Within MS-B86bl, Hf2MnIr (Fm-3m, No. 225) (remark: doubtful) is found to have a density of states within about 0.4 eV of the Fermi level of 0.278 states/eV per atom.
Ta3Au2 (I4/mmm) was studied in r2SCAN+SOC, where its density of states within about 0.4 eV of the Fermi level equals 0.570 states/eV per atom.
Within r2SCAN+rVV10, Sr2CaIr (Pnma) is found to have a density of states within about 0.4 eV of the Fermi level of 0.530 states/eV per atom.
Within DFT-HSE06, a substitutional silicon impurity at the germanium site in TiRuGe (Pnma, No. 62) (substituted fraction x = 1/8) (remark: doubtful: the cell isn't fully relaxed) is found to have a density of states within about 0.4 eV of the Fermi level of 0.192 states/eV per atom.
A substitutional iodine impurity at the tellurium site in Ni5InTe (P4/mmm, No. 123) (substituted fraction x = 1/4) was studied in rev-vdW-DF2, where its density of states within about 0.4 eV of the Fermi level equals 0.693 states/eV per atom.
BaRh2Ga5 (C2/m, No. 12) was studied in r2SCAN+SOC, where its density of states within about 0.4 eV of the Fermi level equals 0.434 states/eV per atom.
A substitutional zinc impurity at the iron site in CrFePt6 (P4/mmm, No. 123) (substituted fraction x = 1/4) was studied in DFT-PBEsol, where its density of states within about 0.4 eV of the Fermi level equals 1.116 states/eV per atom, its spin polarisation near the Fermi level equals 17.75 %, its net spin moment of the cell equals 23.32 μB and its largest spin moment on one atom equals 3.239 μB.
Within DFT-PBEsol, a substitutional silver impurity at the palladium site (site 2 of 3) in Pd3Cu3In2 (Pmmm, No. 47) (substituted fraction x = 1/12) is found to have a density of states within about 0.4 eV of the Fermi level of 0.332 states/eV per atom.
La12AlSn3 (P4/mmm) was studied in DFT-PBEsol, where its density of states within about 0.4 eV of the Fermi level equals 1.172 states/eV per atom.
A substitutional hafnium impurity at the yttrium site in Y2BiO2 (I4/mmm, No. 139) (x_Hf = 25%) was studied in r2SCAN+SOC (remark: doubtful: the average over energy may be far from the value at the Fermi level itself, and can even change the other way), where its density of states within about 0.4 eV of the Fermi level equals 0.192 states/eV per atom.
NbIr (P4/mmm) was studied in optPBE-vdW, where its density of states within about 0.4 eV of the Fermi level equals 0.854 states/eV per atom.
A substitutional zinc impurity at the indium site (7-fold site) in Au5In3 (Cmcm, No. 63) (substituted fraction x = 1/12) was studied in DFT-r2SCAN, where its density of states within about 0.4 eV of the Fermi level equals 0.297 states/eV per atom.
Within HISS, a substitutional antimony impurity at the tellurium site in NbMoSe3Te (P-3m1, No. 164) (substituted fraction x = 1/6) is found to have a density of states within about 0.4 eV of the Fermi level of 0.316 states/eV per atom.
Within HSEsol, a substitutional niobium impurity at the gold site in A15 Ta3Au (x_Nb = 25%) is found to have a density of states within about 0.4 eV of the Fermi level of 0.637 states/eV per atom.
Within r2SCAN+D3(BJ)+SOC, Hf2Si (I4/mcm) is found to have a density of states within about 0.4 eV of the Fermi level of 0.400 states/eV per atom.
SrY2Sn9 (P4/mmm, No. 123) was studied in DFT-PBEsol, where its density of states within about 0.4 eV of the Fermi level equals 0.471 states/eV per atom.